First-principles data

According to HSE, the (001) surface of RbBF4 in Pnma (ending in F over F and Rb, from the bulk band edges) has a conduction band minimum below the vacuum level of 0.17 eV.

According to r²SCAN, a (110)-oriented surface of orthorhombic ruthenium iridium oxide (RuIrO₄) in Cmmm (outermost layer O, subsurface Ir) has a workfunction of 6.08 eV.

According to r²SCAN, rhombohedral hafnium titanium carbide (HfTi₂C₂) in R-3m has a formation energy from the elements of -0.84 eV atom⁻¹.

At the r²SCAN level, the (101) tetragonal intermetallic Ni₄Pt surface in I4/m (outermost layer Ni, subsurface Ni and Pt) shows an outward relaxation of surface Ni atoms relative to the slab center of -0.20 Å.

At the PBE0 level, a Ge atom occupying a Ga lattice site paired with a Fe atom occupying a Ga lattice site in beta-Ga₂O₃ in C2/m shows an ε(2+/+) − E_v of 0.74 eV and an ε(+/0) − E_v of 3.71 eV.

According to r²SCAN+rVV10 with HSE06 band edges, a F atom occupying a Se lattice site in gamma-InSe (3a site at x = 0, y = 0, z = 0.28, growth conditions giving the lowest defect formation energy) (remark: further charges may be stable) has a formation energy at the VBM for charge state +1 of 0.51 eV, a formation energy at the VBM for charge state 0 of 1.38 eV and a formation energy at the VBM for charge state -1 of 2.16 eV.

At the r²SCAN with HSE06 band edges level, a missing Mg atom in tetragonal MgGeN₂ in I-42d (μ_i fixed by the host's decomposition phases) (remark: further charges may be stable) shows a formation energy at the VBM for charge state +4 of 4.18 eV, a formation energy at the VBM for charge state +3 of 4.49 eV, a formation energy at the VBM for charge state +2 of 4.85 eV, a formation energy at the VBM for charge state +1 of 6.16 eV, a formation energy at the VBM for charge state 0 of 5.96 eV and a formation energy at the VBM for charge state -1 of 7.35 eV.

At the HSE level, Be on B's site next to Mg on B's site in h-BN in P63/mmc (remark: Be_B–Mg_B(0) has rearranged away from the named sites) shows a net spin moment at charge 0 of 2 μ_B.

At the r²SCAN level, a (130)-oriented surface of orthorhombic cobalt silicide (Co₅Si) in Pmmn (outermost layer Co₅Si, subsurface Co₅Si) shows a workfunction of 4.97 eV.

According to r²SCAN with HSE06 band edges, a missing Mg atom in cubic ordered Mg₀.₁₂₅Zn₀.₈₇₅Se in F-43m (remark: further charges may be stable) has a no. of unpaired electrons for defect charge +2 of 0.00, a no. of unpaired electrons for defect charge -1 of 1 and a no. of unpaired electrons for defect charge -2 of 0.00.

According to r²SCAN, a (001)-oriented surface of orthorhombic barium nickel zirconium sulfide (BaNiZrS₃) in Cmcm (outermost layer S, subsurface Zr and, on the other side, outermost layer BaNiS, subsurface S) has a mean E_surf of 0.73 J m⁻² and a mean surface stress (f_xx + f_yy)/2 (tension positive) of 0.2 N/m.

According to r²SCAN with HSE06 band edges, the N self-interstitial in tetragonal Li₂CN₂ in I4/mmm (growth conditions most conducive to defect formation) has a formation energy with the Fermi level at midgap of 4.78 eV.